Calculated properties

MgTe [F-43m] / derived from HSE06, and from the study of doping limits (r2SCAN+rVV10, against HSE06's band edges) / width of the Fermi-level window between the doping limits: 3.06 eV
stannite-type CdCu2SiTe4 / derived from HSE06, and from the study of doping limits (r2SCAN, against HSE06's band edges) / width of the Fermi-level window between the doping limits: 0.64 eV
calcium ferrite-type TiScNaO4 / derived from HSE06, and from the study of doping limits (r2SCAN+rVV10, against HSE06's band edges) / width of the Fermi-level window between the doping limits: 1.35 eV
AgSmO2 [R-3m] / derived from HSE06, and from the study of doping limits (r2SCAN, against HSE06's band edges) / width of the Fermi-level window between the doping limits: 1.89 eV
Sn2Cd2Sb3P [C2] / derived from HSE06, and from the study of doping limits (r2SCAN, against HSE06's band edges) / width of the Fermi-level window between the doping limits: 0.94 eV
Al2MgSiN4 [Pmn21] / derived from HSE06, and from the study of doping limits (r2SCAN, against HSE06's band edges) / width of the Fermi-level window between the doping limits: 2.73 eV
In2Sr3P4 [Pnnm] / derived from HSE06, and from the study of doping limits (r2SCAN, against HSE06's band edges) / width of the Fermi-level window between the doping limits: 2.01 eV
Be2MgP2 [P-3m1] / derived from HSE06, and from the study of doping limits (r2SCAN+rVV10, against HSE06's band edges) / width of the Fermi-level window between the doping limits: 1.91 eV
CuBaTeF [P4/nmm] / derived from HSE06, and from the study of doping limits (r2SCAN, against HSE06's band edges) / width of the Fermi-level window between the doping limits: 1.29 eV
Al4SiC4 [Pnma] / derived from HSE06, and from the study of doping limits (r2SCAN, against HSE06's band edges) / width of the Fermi-level window between the doping limits: 0.44 eV
BaAs2S4 [P21/c] / derived from HSE06, and from the study of doping limits (r2SCAN+rVV10, against HSE06's band edges) / width of the Fermi-level window between the doping limits: 1.07 eV
Ba4ZrN4 [P-1] / derived from HSE06, and from the study of doping limits (r2SCAN, against HSE06's band edges) / width of the Fermi-level window between the doping limits: 0.91 eV
chalcopyrite zinc germanium diarsenide / derived from HSE06, and from the study of doping limits (r2SCAN, against HSE06's band edges) / width of the Fermi-level window between the doping limits: 1.36 eV
rhombohedral barium titanium oxide / derived from HSE06, and from the study of doping limits (r2SCAN, against HSE06's band edges) / width of the Fermi-level window between the doping limits: 3.65 eV
rock-salt calcium sulphide [Fm-3m] / derived from HSE06, and from the study of doping limits (r2SCAN+rVV10, against HSE06's band edges) / width of the Fermi-level window between the doping limits: 5.38 eV
CdHgMg2S4 [Pc] / derived from HSE06, and from the study of doping limits (r2SCAN+rVV10, against HSE06's band edges) / width of the Fermi-level window between the doping limits: 2.28 eV